{"compound": "low-density amorphous InGaZnO4 (4.75 g/cm³)", "system": "O atom (bonded to 4 In; 2.72 Å from the defect) at an O vacancy holding one H (charge -1; as H on metal; the missing O was bonded to 3 In; nearest metals In at 2.0 Å, In at 2.6 Å, In at 2.9 Å, Zn at 3.1 Å and In at 3.6 Å)", "method": "HSE06 on r2SCAN geometries", "remark": "such values missed their lab check; a learned potential made the glass; metals trap two of the electrons, and in HSE06 such forms are almost never as stable as charge +1", "¹⁷O NMR quadrupolar coupling parameter C_Q [MHz]": -2.34}